Relaxed structures from a DFT study of CH4 adsorbed on fluorinated wurtzite ZnO(0001), with 5.6 bridging F per nm²

They can include metastable forms and reference structures, such as a clean host or a free molecule. Learned potentials proposed many of the starting structures, and made any amorphous part.

A slab (CF6H10O48Zn48), relaxed in r2SCAN+rVV10 with the first 54 atoms held:
113
Lattice="11.174 0 0 -5.587 9.677 0 0 0 28" pbc="T T F"
H 0.863 1.576 5
H 6.45 1.576 5
H 0.863 4.802 5
H 6.45 4.801 5
H 0.863 8.027 5
H 6.45 8.027 5
O 0.86 1.577 5.964
O 6.447 1.577 5.964
O 3.672 3.197 5.997
O 9.259 3.197 5.997
O 0.86 4.803 5.964
O 6.447 4.803 5.964
O -1.915 6.423 5.997
O 3.672 6.423 5.997
O 0.86 8.028 5.964
O 6.447 8.029 5.964
O -1.915 9.648 5.997
O 3.672 9.649 5.997
Zn 4.475 1.585 6.592
Zn 10.062 1.585 6.592
Zn 1.898 3.19 6.626
Zn 7.486 3.19 6.626
Zn -1.112 4.81 6.592
Zn 4.475 4.81 6.592
Zn -3.688 6.416 6.626
Zn 1.899 6.416 6.626
Zn -1.112 8.036 6.592
Zn 4.475 8.036 6.592
Zn -3.688 9.642 6.626
Zn 1.898 9.642 6.626
O 4.606 1.587 8.586
O 10.193 1.587 8.586
O 1.752 3.179 8.559
O 7.339 3.179 8.559
O -0.981 4.812 8.586
O 4.606 4.812 8.586
O 1.752 6.405 8.559
O 7.339 6.405 8.559
O -0.981 8.038 8.586
O 4.606 8.038 8.586
O -3.836 9.63 8.559
O 1.752 9.63 8.559
Zn 3.638 3.2 9.166
Zn 9.225 3.2 9.166
Zn -1.949 6.425 9.166
Zn 3.638 6.425 9.166
Zn -1.949 9.651 9.166
Zn 3.638 9.651 9.166
Zn 0.864 1.565 9.272
Zn 6.451 1.565 9.272
Zn 0.864 4.791 9.272
Zn 6.451 4.79 9.272
Zn 0.864 8.016 9.272
Zn 6.451 8.016 9.272
O 3.585 3.192 11.127
O 9.173 3.19 11.128
O -2.002 6.42 11.127
O 3.584 6.416 11.128
O -2.003 9.645 11.127
O 3.586 9.647 11.128
O 0.886 1.575 11.229
O 6.47 1.575 11.231
O 0.885 4.803 11.229
O 6.471 4.799 11.231
O 0.884 8.027 11.231
O 6.472 8.024 11.229
Zn 4.554 1.58 11.687
Zn 10.148 1.58 11.689
Zn -1.031 4.806 11.678
Zn 4.555 4.803 11.685
Zn -1.032 8.034 11.684
Zn 4.556 8.031 11.678
Zn 1.781 3.188 11.951
Zn 7.37 3.187 11.951
Zn 1.782 6.414 11.952
Zn 7.369 6.412 11.951
Zn -3.806 9.638 11.951
Zn 1.783 9.639 11.951
O 4.528 1.579 13.617
O 10.131 1.579 13.621
O -1.06 4.808 13.607
O 4.526 4.797 13.615
O -1.061 8.037 13.614
O 4.527 8.027 13.607
O 1.798 3.197 13.951
O 7.394 3.188 13.956
O 1.801 6.419 13.958
O 7.388 6.41 13.958
O -3.789 9.633 13.951
O 1.807 9.642 13.956
Zn 3.709 3.187 14.311
Zn 9.309 3.192 14.297
Zn -1.871 6.421 14.296
Zn 3.716 6.414 14.296
Zn -1.878 9.647 14.311
Zn 3.722 9.643 14.296
Zn 6.281 1.577 14.525
Zn 0.686 4.808 14.527
Zn 6.275 4.799 14.533
Zn 0.688 8.032 14.534
Zn 6.273 8.023 14.526
Zn 0.704 1.577 14.552
F -0.292 3.211 15.637
F 5.311 3.192 15.636
F -0.291 6.421 15.63
F 5.297 6.416 15.63
F -0.277 9.643 15.636
F 5.294 9.627 15.637
H 3.534 1.557 16.613
H 1.958 0.69 16.692
H 1.99 2.48 16.673
C 2.514 1.579 16.998
H 2.56 1.591 18.086

A slab (CF6H10O48Zn48), relaxed in r2SCAN+rVV10 with the first 54 atoms held:
113
Lattice="11.174 0 0 -5.587 9.677 0 0 0 28" pbc="T T F"
H 0.863 1.576 5
H 6.45 1.576 5
H 0.863 4.802 5
H 6.45 4.801 5
H 0.863 8.027 5
H 6.45 8.027 5
O 0.86 1.577 5.964
O 6.447 1.577 5.964
O 3.672 3.197 5.997
O 9.259 3.197 5.997
O 0.86 4.803 5.964
O 6.447 4.803 5.964
O -1.915 6.423 5.997
O 3.672 6.423 5.997
O 0.86 8.028 5.964
O 6.447 8.029 5.964
O -1.915 9.648 5.997
O 3.672 9.649 5.997
Zn 4.475 1.585 6.592
Zn 10.062 1.585 6.592
Zn 1.898 3.19 6.626
Zn 7.486 3.19 6.626
Zn -1.112 4.81 6.592
Zn 4.475 4.81 6.592
Zn -3.688 6.416 6.626
Zn 1.899 6.416 6.626
Zn -1.112 8.036 6.592
Zn 4.475 8.036 6.592
Zn -3.688 9.642 6.626
Zn 1.898 9.642 6.626
O 4.606 1.587 8.586
O 10.193 1.587 8.586
O 1.752 3.179 8.559
O 7.339 3.179 8.559
O -0.981 4.812 8.586
O 4.606 4.812 8.586
O 1.752 6.405 8.559
O 7.339 6.405 8.559
O -0.981 8.038 8.586
O 4.606 8.038 8.586
O -3.836 9.63 8.559
O 1.752 9.63 8.559
Zn 3.638 3.2 9.166
Zn 9.225 3.2 9.166
Zn -1.949 6.425 9.166
Zn 3.638 6.425 9.166
Zn -1.949 9.651 9.166
Zn 3.638 9.651 9.166
Zn 0.864 1.565 9.272
Zn 6.451 1.565 9.272
Zn 0.864 4.791 9.272
Zn 6.451 4.79 9.272
Zn 0.864 8.016 9.272
Zn 6.451 8.016 9.272
O 3.585 3.192 11.127
O 9.174 3.191 11.128
O -2.002 6.421 11.128
O 3.585 6.417 11.128
O -2.003 9.646 11.127
O 3.587 9.647 11.128
O 0.886 1.575 11.229
O 6.471 1.575 11.231
O 0.885 4.803 11.229
O 6.472 4.8 11.231
O 0.884 8.027 11.231
O 6.472 8.024 11.229
Zn 4.554 1.58 11.687
Zn 10.148 1.58 11.689
Zn -1.031 4.807 11.678
Zn 4.555 4.803 11.685
Zn -1.032 8.034 11.684
Zn 4.556 8.031 11.678
Zn 1.782 3.189 11.951
Zn 7.371 3.188 11.951
Zn 1.782 6.415 11.952
Zn 7.369 6.413 11.952
Zn -3.806 9.639 11.952
Zn 1.783 9.64 11.951
O 4.528 1.579 13.617
O 10.131 1.579 13.621
O -1.06 4.808 13.607
O 4.527 4.798 13.615
O -1.06 8.038 13.615
O 4.527 8.027 13.607
O 1.799 3.198 13.95
O 7.395 3.188 13.956
O 1.802 6.42 13.958
O 7.389 6.411 13.958
O -3.789 9.634 13.952
O 1.808 9.642 13.956
Zn 3.71 3.188 14.311
Zn 9.309 3.192 14.297
Zn -1.871 6.421 14.296
Zn 3.716 6.415 14.296
Zn -1.877 9.647 14.31
Zn 3.722 9.643 14.297
Zn 6.282 1.577 14.525
Zn 0.686 4.809 14.526
Zn 6.275 4.8 14.534
Zn 0.688 8.033 14.534
Zn 6.273 8.024 14.527
Zn 0.704 1.578 14.553
F -0.291 3.21 15.637
F 5.31 3.192 15.636
F -0.29 6.421 15.63
F 5.297 6.416 15.63
F -0.276 9.644 15.636
F 5.295 9.626 15.638
H 3.539 1.529 16.622
H 1.944 0.698 16.711
H 2.015 2.486 16.652
C 2.517 1.582 17.001
H 2.557 1.619 18.088

A slab (CF6H10O48Zn48), relaxed in r2SCAN+rVV10 with the first 54 atoms held:
113
Lattice="11.174 0 0 -5.587 9.677 0 0 0 28" pbc="T T F"
H 0.863 1.576 5
H 6.45 1.576 5
H 0.863 4.802 5
H 6.45 4.801 5
H 0.863 8.027 5
H 6.45 8.027 5
O 0.86 1.577 5.964
O 6.447 1.577 5.964
O 3.672 3.197 5.997
O 9.259 3.197 5.997
O 0.86 4.803 5.964
O 6.447 4.803 5.964
O -1.915 6.423 5.997
O 3.672 6.423 5.997
O 0.86 8.028 5.964
O 6.447 8.029 5.964
O -1.915 9.648 5.997
O 3.672 9.649 5.997
Zn 4.475 1.585 6.592
Zn 10.062 1.585 6.592
Zn 1.898 3.19 6.626
Zn 7.486 3.19 6.626
Zn -1.112 4.81 6.592
Zn 4.475 4.81 6.592
Zn -3.688 6.416 6.626
Zn 1.899 6.416 6.626
Zn -1.112 8.036 6.592
Zn 4.475 8.036 6.592
Zn -3.688 9.642 6.626
Zn 1.898 9.642 6.626
O 4.606 1.587 8.586
O 10.193 1.587 8.586
O 1.752 3.179 8.559
O 7.339 3.179 8.559
O -0.981 4.812 8.586
O 4.606 4.812 8.586
O 1.752 6.405 8.559
O 7.339 6.405 8.559
O -0.981 8.038 8.586
O 4.606 8.038 8.586
O -3.836 9.63 8.559
O 1.752 9.63 8.559
Zn 3.638 3.2 9.166
Zn 9.225 3.2 9.166
Zn -1.949 6.425 9.166
Zn 3.638 6.425 9.166
Zn -1.949 9.651 9.166
Zn 3.638 9.651 9.166
Zn 0.864 1.565 9.272
Zn 6.451 1.565 9.272
Zn 0.864 4.791 9.272
Zn 6.451 4.79 9.272
Zn 0.864 8.016 9.272
Zn 6.451 8.016 9.272
O 3.586 3.195 11.128
O 9.171 3.194 11.127
O -2.002 6.417 11.127
O 3.586 6.416 11.128
O -2.002 9.642 11.127
O 3.584 9.646 11.128
O 0.884 1.576 11.231
O 6.472 1.573 11.229
O 0.883 4.8 11.231
O 6.473 4.8 11.229
O 0.884 8.025 11.231
O 6.472 8.028 11.229
Zn 4.556 1.579 11.678
Zn 10.142 1.583 11.684
Zn -1.033 4.806 11.687
Zn 4.561 4.806 11.689
Zn -1.032 8.028 11.685
Zn 4.556 8.032 11.678
Zn 1.783 3.188 11.951
Zn 7.368 3.187 11.952
Zn 1.783 6.413 11.951
Zn 7.368 6.414 11.951
Zn -3.805 9.64 11.952
Zn 1.782 9.638 11.952
O 4.527 1.575 13.606
O 10.113 1.585 13.615
O -1.059 4.804 13.617
O 4.544 4.804 13.621
O -1.061 8.022 13.615
O 4.526 8.033 13.606
O 1.807 3.191 13.956
O 7.384 3.182 13.952
O 1.807 6.413 13.956
O 7.385 6.423 13.95
O -3.786 9.645 13.958
O 1.801 9.636 13.958
Zn 3.722 3.191 14.297
Zn 9.296 3.195 14.31
Zn -1.877 6.412 14.311
Zn 3.722 6.417 14.297
Zn -1.871 9.639 14.296
Zn 3.716 9.646 14.296
Zn 0.688 1.58 14.533
Zn 6.273 1.571 14.527
Zn 0.694 4.803 14.525
Zn 0.688 8.024 14.534
Zn 6.273 8.034 14.526
Zn 6.291 4.803 14.553
F -0.277 3.191 15.636
F 5.294 3.174 15.638
F -0.277 6.417 15.636
F 5.295 6.435 15.637
F -0.291 9.641 15.63
F 5.296 9.646 15.63
H -2.056 4.747 16.614
H 7.512 3.938 16.701
H 7.608 5.725 16.656
C 8.098 4.81 16.996
H 8.142 4.836 18.083
